First-principles data

the gas-phase dissociative ionization e⁻ + TeF4 → TeF3 + F⁺ + 2 e⁻ | ωB97M-V//ωB97X-D3(BJ) (remark: not checked against measurements) | minimum energy thermochemically required for the reaction at 0 K: 21.76 eV
gas-phase dissociative ionization e⁻ + HCOOMe → OCH3⁺ (rearranged) + HCO + 2 e⁻, parent molecule: methyl formate | r2SCAN-D4//ωB97X-D3(BJ) | minimum energy thermochemically required for the reaction at 0 K: 11.49 eV
formation of the H2O⁺/WCl5⁻ ion pair in electron collisions with free WCl5(OH2) molecules | B2GP-PLYP-D3(BJ)//ωB97X-D3(BJ) (remark: not checked against measurements) | minimum energy thermochemically required for the reaction at 0 K: 9.82 eV
gas-phase dissociative electron attachment e⁻ + Co(tmeda) → Co⁻ + tmeda, tmeda: tetramethylethylenediamine | B2GP-PLYP-D3(BJ)//ωB97X-D3(BJ) (remark: not checked against measurements; a ground state's spin is unsure; an electronic state is unsure) | minimum energy thermochemically required for the reaction at 0 K: -0.22 eV
the gas-phase dissociative electron attachment e⁻ + Y(iPr-fmd) → Y + iPr-fmd⁻, iPr-fmd: N,N'-diisopropylformamidinato | ωB97M-V//ωB97X-D3(BJ) (remark: not checked against measurements; an atom's spin-orbit lowering may be too small) | minimum energy thermochemically required for the reaction at 0 K: 2.61 eV
gas-phase ion-pair formation e⁻ + MoO(NMe2)2 → Mo(NMe2)2⁺ + O⁻ + e⁻ | PBE0-D3(BJ)//ωB97X-D3(BJ) (remark: not checked against measurements) | minimum energy thermochemically required for the reaction at 0 K: 10.83 eV
gas-phase electron–CrO2Cl(NH2) collision process yielding the CrO2(NH2)⁺ fragment ion, a neutral Cl atom and 2 free electrons | r2SCAN-D4//ωB97X-D3(BJ) (remark: not checked against measurements) | minimum energy thermochemically required for the reaction at 0 K: 12.85 eV
the gas-phase dissociative electron attachment e⁻ + Ga(hfac) → Ga⁻ + hfac, hfac: hexafluoroacetylacetonato | r2SCAN-D4//ωB97X-D3(BJ) (remark: not checked against measurements; an atom's spin-orbit lowering may be too small) | minimum energy thermochemically required for the reaction at 0 K: 4.19 eV
dissociative electron capture by gaseous GaF2I to give GaF2⁻ and atomic iodine | B2GP-PLYP-D3(BJ)//ωB97X-D3(BJ) (remark: not checked against measurements) | minimum energy thermochemically required for the reaction at 0 K: 0.13 eV
gas-phase dissociative electron attachment e⁻ + ZnCl(NMe2) → ZnCl⁻ + NMe2 | B2GP-PLYP-D3(BJ)//ωB97X-D3(BJ) (remark: not checked against measurements) | minimum energy thermochemically required for the reaction at 0 K: 0.75 eV
gas-phase electron–SiCl3(OH) collision process yielding the SiCl2(OH)⁺ fragment ion, a neutral Cl atom and 2 free electrons | B2GP-PLYP-D3(BJ)//ωB97X-D3(BJ) (remark: not checked against measurements) | minimum energy thermochemically required for the reaction at 0 K: 12.19 eV
gas-phase ion-pair formation e⁻ + SnCl4(py) → SnCl4⁻ + pyridine⁺ + e⁻, py: pyridine | PBE0-D3(BJ)//ωB97X-D3(BJ) (remark: not checked against measurements) | minimum energy thermochemically required for the reaction at 0 K: 7.12 eV
gas-phase dissociative ionization e⁻ + NMe2Pr → (CH3)2NCHCH2CH3⁺ + H + 2 e⁻, parent molecule: N,N-dimethylpropylamine | CCSD(T)//ωB97X-D3(BJ) | minimum energy thermochemically required for the reaction at 0 K: 8.93 eV
gas-phase CH3⁺ formation via e⁻ + CH3CF3 → CF3 + CH3⁺ + 2e⁻, parent molecule: 1,1,1-trifluoroethane | ωB97M-V//ωB97X-D3(BJ) | minimum energy thermochemically required for the reaction at 0 K: 14.16 eV
the gas-phase dissociative ionization e⁻ + Nb(vinyl)Cl4 → NbCl4⁺ + C2H3 + 2 e⁻ | r2SCAN-D4//ωB97X-D3(BJ) (remark: not checked against measurements) | minimum energy thermochemically required for the reaction at 0 K: 9.59 eV
gas-phase dissociative ionization e⁻ + SiMe2(SiH3) → SiMe2⁺ + SiH3 + 2 e⁻ | CCSD(T)//ωB97X-D3(BJ) (remark: not checked against measurements) | minimum energy thermochemically required for the reaction at 0 K: 10.08 eV